Task: estimate the r2SCAN+rVV10 result for Na2CaPuSe4 (sodium calcium plutonium selenide) (space group #10).
Answer: field gradient Vzz (Ca) 0.65 ×10²¹ V/m², field gradient's asymmetry (Ca) 0.32, quadrupole coupling size (Ca) 0.641 MHz and highest NQR line (Ca) 0.136 MHz